Simulation summary

[PBEsol] cubic Co (cobalt) (space group #225), close-packed B-type step (triangular microfacet) on the (111) surface, vicinal (331), 5.0 Å terraces, step height 1 ML, no reconstruction, Co site with CN = 9 for r_cut = 2.94 Å: outward relaxation perpendicular to the vicinal surface relative to the bulk-terminated position = -0.03 Å, average bond length change relative to bulk = -1.2 %, centroid of the occupied d-projected DOS with respect to EF = -2.12 eV, magnetic moment on the atom = 1.73 Bohr magnetons
[PBEsol on HSE06 geometries] HfZrO4 (HZO) (space group #7), Rh incorporated on the Hf sublattice, polar orthorhombic phase, Hf and Zr in alternate (001) planes, charge +1, spin 1, about C1 symmetry, nucleus: O with 1 Rh at 2.04 Å, 2 Zr at 2.14 to 2.27 Å and 1 Hf at 2.40 Å, 2.04 Å from the atom with the most spin: ¹⁷O isotropic hyperfine coupling constant = -6.32 MHz, ¹⁷O anisotropic hfi parameter (A∥ − a)/2 = -6.68 MHz, nuclear quadrupole coupling constant of ¹⁷O = -4.67 MHz, Voronoi spin population of the atom = 0.082 electrons
[HSE06] cubic MgO (magnesia) (space group #225), Au incorporated on the Mg sublattice, charge +2, spin 1/2, about D4h symmetry, nucleus: O with 5 Mg at 2.08 to 2.13 Å and 1 Au at 2.21 Å, 2.21 Å from the atom with the most spin, mean of 2 alike: ¹⁷O principal hyperfine coupling constant (smallest in magnitude) = -36.3 MHz, oxygen-17 hyperfine interaction tensor eigenvalue with the middle absolute value = -36.3 MHz, largest-magnitude principal value of the ¹⁷O hyperfine tensor = -157 MHz, core-polarization contribution to the ¹⁷O isotropic hyperfine coupling constant = 33.6 MHz
[HSE06] orthorhombic antimony triselenide (space group #62), Pb incorporated on the Sb sublattice, at the 4c position, 6 × Se at ⟨d⟩ = 2.95 Å (remark: not checked against measurements): maximum stable charge state = 1 e, lowest value of q among the stable charge states = -1 e
[PBEsol on rescaled r2SCAN geometries] one additional N atom incorporated in an amorphous Ru72B28 matrix, in a single cell, at the maximum saddle of the easiest endless path, nearby B 1.57, Ru 2.01, Ru 2.01, Ru 2.02, Ru 2.04, Ru 2.49 Å, excluding zero-point vibrations (remark: not checked against measurements; a most stable site has a host atom moved to another place, and a lower one may have been missed; an unconverged hop may be higher; for H in metallic glasses such barriers are mostly above the measured ones; a learned potential made the glass): Ea,diff = 1.55 eV
[r2SCAN ΔSCF on r2SCAN+rVV10 geometries] bare TiN(100), C atom (in C10H24N3W; bonded to N and 3 C; one of 2 alike) of the adsorbed product of the step W(NtBu)2(NMe2)2 → W(NtBu)2(NMe2)* + NMe2*, coverage 0.86 per nm² (remark: not checked against measurements; the product may have lower forms): initial-state part of the C 1s shift (relative to C bonded to N and 3 C in gaseous W(NtBu)2(NMe2)2, after adding the adsorbate-free surface's work function) = -0.06 eV
[BEEF-vdW on rescaled rev-vdW-DF2 geometries] one tungsten atom incorporated substitutionally on the titanium sublattice 4.5 Å beneath the C49-TiSi2(021) surface terminated by silicon, lattice constants in the order a < c < b (remark: the same calculation in rev-vdW-DF2 missed its lab check on pure metals; the real surface would probably be partly covered by its own adatoms): W-for-Ti substitution energy vs. solid tungsten and titanium = 1.47 eV
[optB88-vdW//rev-vdW-DF2] HCOOH* → CHOH* + O* step on the (0001) facet of Ru precovered with 2.9 TMM per nm², 1.02 nm² cell, tmm: trimethylenemethane (remark: not checked against measurements; an adsorbed state may be short-lived): reaction energy relative to isolated adsorbed species, without coadsorbate interactions = -0.12 eV
[r2SCAN+rVV10] scandium and fluorine co-doped monoclinic Hf0.5Zr0.5O2 (P21/c) with cation-site and anion-site dopant fractions of 3.12% and 1.56% respectively, relaxed lattice parameters and positions (zero stress), one Zr16Hf15ScO63F SQS, no configurational averaging: ρ = 7.799 g/cm^3, ω_eff of the polar phonons = 349 cm-1
[PBEsol ΔSCF on r2SCAN+rVV10 geometries] bare Ge(100) slab with p(2×2) dimer buckling, I atom (bonded to Hf, and to Ge of the surface; I-Hf 2.86 Å, I-surface Ge 2.92 Å; one of 2 alike) of intact adsorbed HfI4, adsorbed at an areal density of 0.78/nm² (remark: its lab check passed, but had no case like this): I 3d5/2 core ionization energy (relative to the vacuum level of the surface with no adsorbate, calibrated using one experimental peak) = 624.70 eV
[r2SCAN on r2SCAN+rVV10 geometries] bare Ta(110), O atom (in CO; bonded to C, and to 2 Ta of the surface) of reacted W(CO)6 (split into C5O5W (on Ta) and CO (on Ta)), coverage 0.81 per nm² (remark: other products may be lower): ground-state Bader charge of O = -1.19 e, O Bader charge (core-hole state, incl. hole charge) = -0.77 e, ΔN_Bader of the adsorbate (core-hole state minus ground state, overestimates charge transfer) = 0.77
[PBEsol + Landauer transport] Mg at the [1-10]-tilt Σ11 (113) symmetric grain boundary in fcc Al, occupying Al lattice sites, 7.56 solutes per nm² (remark: the same calculation in r2SCAN missed its lab check on pure metals' clean boundaries; may not be converged): solute contribution to the specific grain boundary resistance = 0.164 fΩ m², specific resistance = 0.454 fΩ m², average electron reflection coefficient = 40.7 %, Landauer conductance per unit area = 0.8980 ×10¹⁵ S/m²
[DD-r2SCAN] monoclinic hafnia, complex of Sc incorporated on the Hf sublattice and the O vacancy, at the O site with 4 Hf neighbors (average distance 2.20 Å), spin moment 1 μB in the 0 charge state and 0 μB in the -1 charge state, with the 0 charge state in a metastable structure (remark: such values missed their lab check): vertical PL energy, conduction band electron captured by the defect at q = 0 = 1.07 eV, vertical optical transition energy for electron ionization at q = -1 = 3.08 eV
[ωB97M-V//ωB97X-D3(BJ)] intermediate of the gas-phase oxidative addition NbCp(CO)3 + CH4 → NbH(CH3)Cp(CO)3, 2S+1 = 1, bonds present: old and new, off-path structure (remark: not checked against measurements): enthalpy relative to the separated reactants at 298 K = -34.5 kJ mol⁻¹
[ωB97M-V/SMD//B3LYP-D4] H3O⁺-mediated Si–N hydrolysis in the SiN_x cluster model Si(NH2)2(OH)-NHSiH3 in aqueous acid, 6 extra explicit H2O, [etchant] = 1 M, associative pathway (remark: this method missed its lab check; in ωB97M-V/SMD it lies below a neighboring minimum, so is no barrier from that side): ΔG(separated reactants → TS3) at 25 °C with 2 H transfers in TS3 = -18.9 kJ mol⁻¹, free energy of TS4 (2 hydrogen transfers) relative to the isolated reactants at 25 °C = -24.5 kJ mol⁻¹
[r2SCAN+rVV10] bare wz-ZnO(10-10) surface, reaction AlMe2(OiPr) → AlMe(OiPr)* + Me* (dissociative adsorption), surface cell area 1.34 nm²: R(Al-O) in the transition-state geometry, new bond = 1.73 Å, R(C-Zn) in the transition-state geometry, new bond = 2.00 Å, transition-state interatomic distance of the Al–C bond broken in the reaction = 2.77 Å, lower bound on the TS imaginary frequency = 58 cm-1
[LDA + Landauer transport] Ni at the Σ5(001) twist GB in fcc Rh, occupying Rh lattice sites, 1.38 solutes per nm² (remark: the same calculation in r2SCAN missed its lab check on pure metals' clean boundaries; what a magnetic solute adds depends strongly on the functional; the functionals differ on the solute's moment; may not be converged; its magnetic state is unsure): solute contribution to the specific grain boundary resistance = 0.017 fΩ m², specific resistance = 0.437 fΩ m², average electron reflection coefficient = 50.9 %, Landauer conductance per unit area = 1.164 ×10¹⁵ S/m²
[rev-vdW-DF2] α-cristobalite SiO2(101) with 4.9 single silanols per nm², band of the rock of CH3 bonded to C (mixed with the twist of CH2 bonded to C and Mo; the higher in wavenumber of 2 such; one mode per cell) at the reacting site after the step O-MoCl4* + BEt3 → O-MoEtCl3* + BEt2Cl (earlier: MoCl5 binds at O-H and loses Cl as HCl), 1.6 nm² cell (remark: such values missed their lab check in r2SCAN+rVV10; the product may have lower forms): wave number (harmonic) = 1181 cm-1
[r²SCAN] amorphous phase of In-Ga-Zn-O with 1:4:1 cation stoichiometry, Ga atom (bonded to 4 O; 2.44 Å from the defect) at interstitial H (charge -1; as a hydroxyl; nearest metals Ga at 2.4 Å, In at 2.7 Å, Ga at 3.0 Å, Ga at 3.3 Å and Ga at 3.4 Å) (remark: not checked against measurements; a learned potential made the glass; metals trap two of the electrons, and in HSE06 such forms are almost never as stable as charge +1; includes a lasting rearrangement of the glass; without the cell's charged background, about 0.2 eV higher per unit of positive charge; with the core hole its sign may differ): initial-state contribution to the Ga 1s binding energy shift from the average over Ga atoms in the defect-free film = 0.07 eV, initial-state Ga 1s core-level binding energy shift relative to the same atom in the defect-free structure = 0.60 eV
[r²SCAN] alpha-SnO (space group P4/nmm), In on Sn's site next to N on O's site, charge 0, Cs symmetry, local vibrational mode: the highest of 2: mode kinetic energy fraction on the defect N = 0.76, modal KE fraction (nearby O, maximum of 3 values) = 0.07, mode kinetic energy fraction on the 2nd-largest contributor of 3 nearby O atoms = 0.06, squared amplitude of the normalized mass-weighted eigenvector on a nearby O atom (3rd largest value among 3 such atoms) = 0.03, vibration angle of the defect's N atom with respect to the c-axis = 87 deg
[r2SCAN+rVV10] Ti(0001) (clean surface), O atom (in OH; bonded to H, and to 3 Ti of the surface) of the adsorbed product of the step H2O → OH* + H* (H2O dissociates at a bond to H), adsorbed at an areal density of 0.84/nm² (remark: the product may have lower forms): O–H bond length = 0.96 Å, distance from O to the nearest surface Ti atom = 2.09 Å, d_max(O–Ti_surf) = 2.10 Å, vertical position with respect to the top non-H surface atom prior to adsorption = 1.3 Å
[r²SCAN] amorphous indium gallium oxide with an atomic In:Ga ratio of 3:1, In atom (bonded to 5 O; 3.00 Å from the defect) at interstitial H (charge -1; as a hydroxyl; nearest metals Ga at 2.3 Å, Ga at 2.4 Å, In at 2.8 Å, In at 3.0 Å and In at 3.1 Å) (remark: such values missed their lab check, which had only other elements; a learned potential made the glass; it may ionize in a larger cell; metals trap two of the electrons, and in HSE06 such forms are almost never as stable as charge +1): ¹¹⁵In NMR quadrupolar coupling parameter C_Q = 171 MHz, quadrupole asymmetry parameter η = 0.71
[PBEsol ΔSCF on r2SCAN+rVV10 geometries] pristine monoclinic ZrO2(-111), C atom (bonded to 3 H and C; one of 2 alike) of intact adsorbed iPrOH, adsorbed at an areal density of 0.75/nm² (remark: not checked against measurements): core-level C 1s binding-energy shift relative to C bonded to 3 H and C in gaseous iPrOH, a mean over 2 such atoms = -0.42 eV
[r²SCAN] NiSi2 (space group Fm-3m), Bi on Ni's site, rich limits set by the pure elements or spontaneous vacancies, ignoring other compounds (remark: not checked against measurements): solution energy of Bi under Ni-rich conditions, relative to bulk Bi = 7.12 eV, solution energy of Bi under Si-rich conditions, relative to bulk Bi = 6.78 eV
[r2SCAN-D4//ωB97X-D3(BJ)] intermediate complex in the gas-phase protolytic reaction between W(NH2)3Cl3 and NH3 forming W(NH2)4Cl2 and HCl, spin singlet, having only the reactant's H-N and the product's W-N among the reacting bonds (remark: not checked against measurements): enthalpy relative to the separated reactants at 298 K = -32.1 kJ mol⁻¹
[HSE06] 2H-aluminum nitride, complex of Ge incorporated on the Al sublattice and Mg incorporated on the Al sublattice, charge +1, spin 1/2, about Cs symmetry, nucleus: N with 3 Al at 1.91 Å and 1 Mg at 2.20 Å, with the most spin: ¹⁴N isotropic hyperfine coupling constant = 16.7 MHz, ¹⁴N anisotropic hyperfine constant b (A∥ = a + 2b) = 30.9 MHz, ¹⁴N quadrupole coupling constant e²qQ/h = 5.18 MHz, η = 0.00, Voronoi spin population of the atom = 0.651 electrons, Ns↑ − Ns↓ in the atom's PAW sphere = 0.014 electrons
[r2SCAN ΔSCF on r2SCAN+rVV10 geometries] bare α-Al2O3(0001), surface Al atom (bonded to 3 O, and to N of the adsorbate; 0.6 Å above the adsorbate-free surface's top heavy atom) beside the adsorbed product of the step NH3 → NH2* + H* (NH3 dissociates at a bond to H), coverage 0.73 per nm² (remark: the product may have lower forms): Al 2p3/2 core-level shift with respect to the substrate line = -0.61 eV, initial-state contribution to the substrate-referenced aluminum 2p3/2 binding-energy shift = -1.11 eV, core-hole screening contribution to the Al 2p3/2 BE shift relative to the substrate signal = 0.50 eV
[LAK with a full core hole on r2SCAN geometries] amorphous gallium zinc oxide with an atomic Ga:Zn ratio of 1:5, O atom (neighbours Zn at 1.92 Å (which has 4 O), Zn at 1.97 Å (4 O), Zn at 1.98 Å (5 O), Zn at 2.25 Å (5 O)), quench 7, defect-free, rearranged to lower energy, 1 eV broadening, energies calibrated to expt. ZnO peak (remark: such values missed their lab check; a learned potential made the glass): O K-edge absorption onset at a cross section of 0.25 Mb = 531.72 eV, E_centroid (O K-edge XAS, 528–548 eV) = 538.71 eV, energy of the 1st of 2 peaks in the oxygen K-edge X-ray absorption spectrum = 534.2 eV, O K-edge NEXAFS peak energy (2nd peak out of 2) = 542.2 eV
[LDA] zinc blende AlN:P with P on 8.33% of anion sites, variable-cell relaxation to zero stress, Al48P4N44 supercell (remark: not checked against measurements): lattice parameter a = 4.425 Å
[rev-vdW-DF2] the reaction Rh(CH2CHCH2)(CO)* → Rh(CH2CHCH2)* + CO* on Si-terminated MnP-type RhSi(011) (axes b < a < c) precovered with 6.3 Cl per nm², 1.58 nm² cell (remark: this method missed its lab check on clean surfaces' barriers; the barrier may be far too high, as the path may not begin at the reactant's lowest pose; it binds differently on the clean surface; the clean surface's value is doubtful): transition-state destabilisation relative to the clean surface, both energies referenced to the gas (positive = less stable) = 0.03 eV
[rev-vdW-DF2] surface reaction AlBrI3* → AlI3* + Br* on aluminum-terminated D023-ZrAl3(110) (remark: this method puts whole depositions too far uphill): reaction energy relative to isolated adsorbed species, without coadsorbate interactions = -1.21 eV
[vdW-DF2] SOCl2 on p(2×2)-O/Ir(111), 0.25 ML O in fcc hollows, adsorbed as the whole molecule, 0.98 per square nanometre (remark: at best metastable, as a reacted form is lower in r2SCAN+rVV10): min. d(S–Ir), adsorbate S to surface Ir = 2.33 Å